A C atom (bonded to 2 C and N) of intact adsorbed aniline on clean (101)-oriented anatase-type TiO₂ surface (adsorption density 0.86 nm⁻²) was studied in PBEsol ΔSCF on r2SCAN+rVV10 geometries (remark: not checked against measurements), where its ΔE_B(C 1s) relative to C bound to N and 2 C in aniline(g) equals -0.11 eV. A C atom (in C4H13N2OZr; bonded to 3 H and N; C-N 1.45 Å) of the adsorbed product of the step O-Zr(NMe2)3* + H2O → O-Zr(NMe2)2(OH)* + HNMe2 (earlier: Zr(NMe2)4 binds at O-H and loses NMe2 as HNMe2) on hydroxylated α-cristobalite SiO₂(101) (single silanols, 4.9 OH/nm²) (adsorption density 0.61 nm⁻²) was studied in HSE06 ΔSCF on r2SCAN+rVV10 geometries (remark: not checked against measurements; the product may have lower forms), where its shift in C 1s binding energy from C bonded to 3 H and N in gas-phase Zr(NMe2)4 (mean over 8 atoms) equals 0.73 eV. Within r2SCAN ΔSCF on r2SCAN+rVV10 geometries, a C atom (bonded to 3 H and C; the higher in binding energy of 2 such) of intact adsorbed iPrOH on am-HfO₂ with a surface OH concentration of 6.7 per nm² (adsorption density 0.84 nm⁻²) (remark: not checked against measurements; one small patch, and a learned potential made the glass) is found to have a core-level C 1s binding-energy shift (relative to C bonded to 3 H and C in gaseous iPrOH, 1.52 Å from its heavy neighbour) of -0.85 eV, an initial-state part of the C 1s shift (relative to C bonded to 3 H and C in gaseous iPrOH, 1.52 Å from its heavy neighbour) of 0.41 eV and a final-state (screening) part of the C 1s shift (relative to C bonded to 3 H and C in gaseous iPrOH, 1.52 Å from its heavy neighbour) of -1.26 eV. A C atom (bonded to 2 O and C) of intact adsorbed acetic acid on (0001)-oriented AlN with three-quarters of a monolayer of fluorine atoms, referenced to the topmost aluminum layer (adsorption density 1.00 nm⁻²) was studied in r2SCAN ΔSCF on r2SCAN+rVV10 geometries (remark: not checked against measurements; the slab has an unscreened polarization field; a bond of the surface opens; less sure, as electrons probably drifted into a level that the hole pulls down), where its BE(C 1s) − BE(C 1s, C bonded to 2 O and C in AcOH gas) equals 1.40 eV and its C 1s final-state shift vs. C with 2 O and one C as nearest neighbors in AcOH vapor equals -2.09 eV.